First-principles data

- Bi on Ta's site in amorphous Ni50Ta50, mean over sites: DFT-r2SCAN (remark: not checked against measurements; a learned potential made the glass; some hops end in hardly any well; only 2 sites gave a value; sites were chosen for an easy hop of the host's atom) barrier to jump into a neighbouring Ta vacancy 0.21 eV
- Ta-site Li in amorphous Ta$_{50}$N$_{32}$O$_{18}$, mean over sites: DFT-r2SCAN (remark: not checked against measurements; a learned potential made the glass; other atoms move most in some hops; sites were chosen for an easy hop of the host's atom) barrier to jump into a neighbouring Ta vacancy 0.26 eV
- Ta-site La in amorphous Ta$_{50}$N$_{32}$O$_{18}$, mean over sites: DFT-r2SCAN (remark: not checked against measurements; a learned potential made the glass; only 2 sites gave a value; sites were chosen for an easy hop of the host's atom) barrier to jump into a neighbouring Ta vacancy 0.77 eV
- amorphous Ta$_{50}$N$_{32}$O$_{18}$ with one Ta atom replaced by V, mean over sites: PBEsol on r²SCAN geometries (remark: not checked against measurements; a learned potential made the glass; some hops end in hardly any well; sites were chosen for an easy hop of the host's atom) barrier to jump into a neighbouring Ta vacancy 1.33 eV